Q: What does PBE0-D3(BJ)//ωB97X-D3(BJ) give for gaseous [ZnBr2]2 (name: zinc dibromide dimer)?
A: The vertical ionization energy is 9.79 eV.

Task: estimate the ωB97M-V//ωB97X-D3(BJ) result for gaseous La(OH) (name: hydroxolanthanum) (remark: not checked against measurements; not a one-electron transition, so may not be a spectrum's first strong band).
Answer: vertical ionization energy 5.34 eV

Task: estimate the B2GP-PLYP-D3(BJ)//ωB97X-D3(BJ) result for gaseous ZrF2(OH) (name: difluoro(hydroxo)zirconium) (remark: not checked against measurements).
Answer: vertical ionization energy 7.59 eV, adiabatic ionization energy 7.35 eV, vertical electron affinity 0.67 eV, adiabatic electron affinity 0.75 eV and anion vertical detachment energy 1.04 eV

Task: estimate the PBE0-D3(BJ)//ωB97X-D3(BJ) result for gaseous Mo(CO)5(PH3) (name: pentacarbonyl(phosphine)molybdenum) (remark: not checked against measurements).
Answer: vertical ionization energy 8.14 eV, adiabatic ionization energy 7.87 eV and vertical electron affinity 0.37 eV

Task: estimate the PBE0-D3(BJ)//ωB97X-D3(BJ) result for gaseous Ru(C4H6) (name: (butadiene)ruthenium) (remark: not checked against measurements).
Answer: vertical ionization energy 6.36 eV, adiabatic ionization energy 6.29 eV, vertical electron affinity 0.35 eV, adiabatic electron affinity 0.38 eV and anion vertical detachment energy 0.36 eV

Q: What does r2SCAN-D4//ωB97X-D3(BJ) give for gaseous InMe(OSiMe3) (name: methyl(trimethylsiloxo)indium) (remark: not checked against measurements)?
A: The vertical ionization energy is 7.44 eV, the adiabatic ionization energy is 6.46 eV, the vertical electron affinity is 1.36 eV, the adiabatic electron affinity is 1.82 eV and the anion vertical detachment energy is 2.15 eV.

Task: estimate the B2GP-PLYP-D3(BJ)//ωB97X-D3(BJ) result for gaseous InCl2(NH2) (name: amidodichloroindium) (remark: not checked against measurements).
Answer: vertical ionization energy 10.20 eV, adiabatic ionization energy 9.35 eV, vertical electron affinity 0.57 eV, adiabatic electron affinity 1.75 eV and anion vertical detachment energy 3.00 eV

Q: What does B2GP-PLYP-D3(BJ)//ωB97X-D3(BJ) give for gaseous Co(acac) (name: (acetylacetonato)cobalt) (remark: not checked against measurements; spin-contaminated; an electronic state is unsure)?
A: The vertical ionization energy is 6.32 eV, the adiabatic ionization energy is 6.15 eV, the vertical electron affinity is 0.26 eV and the adiabatic electron affinity is 0.61 eV.

Q: What does CCSD(T)//ωB97X-D3(BJ) give for gaseous SnF3 (name: tin trifluoride) (remark: not checked against measurements)?
A: The vertical ionization energy is 11.18 eV, the adiabatic ionization energy is 10.09 eV, the vertical electron affinity is 3.58 eV, the adiabatic electron affinity is 4.18 eV and the anion vertical detachment energy is 4.72 eV.

Task: estimate the ωB97M-V//ωB97X-D3(BJ) result for gaseous InCl2(NEt2) (name: dichloro(diethylamido)indium) (remark: not checked against measurements).
Answer: vertical ionization energy 8.38 eV, vertical electron affinity 0.27 eV, adiabatic electron affinity 1.78 eV and anion vertical detachment energy 2.70 eV

Task: estimate the B2GP-PLYP-D3(BJ)//ωB97X-D3(BJ) result for gaseous BCl3(PH3) (name: trichloro(phosphine)boron) (remark: not checked against measurements).
Answer: vertical ionization energy 10.39 eV, adiabatic electron affinity 0.52 eV and anion vertical detachment energy 1.93 eV

Q: What does PBE0-D3(BJ)//ωB97X-D3(BJ) give for gaseous CH2FCHF2 (name: 1,1,2-trifluoroethane)?
A: The vertical ionization energy is 12.33 eV and the adiabatic ionization energy is 11.23 eV.

Task: estimate the PBE0-D3(BJ)//ωB97X-D3(BJ) result for gaseous Fe(CO)2(NO)2 (name: dicarbonyldinitrosyliron) (remark: not checked against measurements).
Answer: vertical ionization energy 8.75 eV, adiabatic ionization energy 7.80 eV, vertical electron affinity 0.96 eV and adiabatic electron affinity 1.78 eV

Q: What does ωB97M-V//ωB97X-D3(BJ) give for gaseous [CuCl]2 (name: copper monochloride dimer)?
A: The vertical ionization energy is 9.28 eV.

Task: estimate the PBE0-D3(BJ)//ωB97X-D3(BJ) result for gaseous BH3(OMe2) (name: (dimethyl ether)trihydridoboron) (remark: not checked against measurements).
Answer: vertical ionization energy 10.24 eV and adiabatic ionization energy 8.75 eV

Task: estimate the PBE0-D3(BJ)//ωB97X-D3(BJ) result for gaseous Zn(GeH3)Cl (name: chloro(germyl)zinc) (remark: not checked against measurements).
Answer: vertical ionization energy 10.28 eV, adiabatic ionization energy 9.64 eV, adiabatic electron affinity 0.74 eV and anion vertical detachment energy 1.71 eV

Task: estimate the PBE0-D3(BJ)//ωB97X-D3(BJ) result for gaseous TeEtCl (name: chloro(ethyl)tellurium) (remark: not checked against measurements).
Answer: vertical ionization energy 8.18 eV, adiabatic ionization energy 8.12 eV, vertical electron affinity 0.46 eV, adiabatic electron affinity 1.50 eV and anion vertical detachment energy 2.52 eV

Q: What does ωB97M-V//ωB97X-D3(BJ) give for gaseous InCl3(PH3) (name: trichloro(phosphine)indium) (remark: not checked against measurements)?
A: The vertical ionization energy is 11.01 eV, the vertical electron affinity is 0.27 eV, the adiabatic electron affinity (the anion is in loosely held pieces) is 1.89 eV and the anion vertical detachment energy (the anion is in loosely held pieces) is 3.58 eV.

Q: What does B2GP-PLYP-D3(BJ)//ωB97X-D3(BJ) give for gaseous SiCl2I2 (name: dichlorodiiodosilane)?
A: The vertical ionization energy is 9.60 eV and the adiabatic ionization energy is 9.37 eV.

Task: estimate the PBE0-D3(BJ)//ωB97X-D3(BJ) result for gaseous MgH(NH2) (name: amidohydridomagnesium) (remark: not checked against measurements).
Answer: vertical ionization energy 8.76 eV and adiabatic ionization energy 8.47 eV

Task: estimate the ωB97M-V//ωB97X-D3(BJ) result for gaseous SnH2Br2 (name: dibromodihydridotin) (remark: not checked against measurements).
Answer: vertical ionization energy 10.60 eV, adiabatic ionization energy 9.93 eV, vertical electron affinity 0.00 eV, adiabatic electron affinity 1.57 eV and anion vertical detachment energy 3.07 eV

Q: What does r2SCAN-D4//ωB97X-D3(BJ) give for gaseous CuCl(OH) (name: chloro(hydroxo)copper) (remark: not checked against measurements)?
A: The vertical ionization energy is 10.43 eV.

Task: estimate the ωB97M-V//ωB97X-D3(BJ) result for gaseous RhF(CO)2 (name: dicarbonylfluororhodium) (remark: not checked against measurements).
Answer: vertical ionization energy 9.60 eV, adiabatic ionization energy 9.26 eV, vertical electron affinity 1.39 eV, adiabatic electron affinity 1.87 eV and anion vertical detachment energy 2.43 eV

Task: estimate the CCSD(T)//ωB97X-D3(BJ) result for gaseous ZrCpH (name: (cyclopentadienyl)hydridozirconium) (remark: not checked against measurements).
Answer: vertical ionization energy 6.24 eV, adiabatic ionization energy 6.04 eV and vertical electron affinity 0.45 eV